{"compound": "RbTl2AsF6", "space_group": "Fm-3m", "method": "HSE06", "E_form [eV per atom]": -2.07}
{"compound": "MgScRhPt", "space_group": "P-42m", "method": "HSE12s", "D(E) averaged from about 0.4 eV below to about 0.4 eV above EF [states/eV per atom]": 0.285}
{"compound": "Cr2Mn2NbTa", "space_group": "Imm2", "method": "PET-OMat-S (machine-learned potential)", "Hill-averaged shear modulus GH [GPa]": 60.30, "Hill-averaged Young's modulus [GPa]": 165.2, "Poisson's ratio (Voigt–Reuss–Hill average)": 0.369, "longitudinal wave speed cL in a polycrystal [km s⁻¹]": 5.411, "S-wave velocity of the polycrystalline material [km s⁻¹]": 2.462, "Debye temperature from elastic constants [K]": 346.4}
{"compound": "Cr2FeTe4", "space_group": "C2/m", "method": "optB88-vdW", "D(E) averaged from about 0.2 eV below to about 0.2 eV above EF [states/eV per atom]": 0.544, "DOS spin polarization near EF [%]": 63.37, "maximum local spin moment [μB]": 3.142}